According to transition-state theory on optB88-vdW//r2SCAN+rVV10, the reaction O-H* + HfI4 → O-HfI3* + HI on methylated amorphous SiO2 (a model of SiOCH), with 2.8 Si-CH3 and 1.4 OH per nm² (1.45 nm² cell, gas at 10 Pa) (remark: r2SCAN+rVV10 missed its lab check on sticking probabilities; one patch of a glass that a learned potential made; the slab may have a lower form) has an Arrhenius activation energy of the reaction from the adsorbed state at 250 °C of 0.32 eV, a log10(k/s⁻¹) from the adsorbed state at 250 °C of 9.5, a log10 kr (reverse reaction, kr in s⁻¹) at 250 °C of 7.1 and a log10 of the probability of reaction per gas-surface collision at 250 °C of -0.1.